First-principles data

We ran DFT-HSE06 on the Si self-interstitial in 3C-silicon carbide (3C polytype, charge +2, spin 1, about C3v symmetry, nucleus: Si with 4 C at 1.81 to 2.00 Å and 1 Si at 2.40 Å, 2.4 Å from the atom with the most spin, mean of 3 alike) (remark: the ground state is unsure; the cell is far too small for this state; the isotropic part lacks core polarization) and found that its isotropic ²⁹Si hyperfine coupling a is -4.27 MHz and its axial ²⁹Si hyperfine coupling b (A∥ = a + 2b) is -1.78 MHz.

When a Se–Sb defect pair (Se_Si–Sb_Si) in silicon (charge 0, spin 1/2, about C3v symmetry, nucleus: Si with 4 Si at 2.36 Å, 3.67 Å from the atom with the most spin, mean of 6 alike) is calculated with DD-PBE0 on HSE06 geometries (remark: probably depends on the cell's size; the isotropic part lacks core polarization), the isotropic ²⁹Si hyperfine coupling a is -13.0 MHz and the axial ²⁹Si hyperfine coupling b (A∥ = a + 2b) is -0.61 MHz.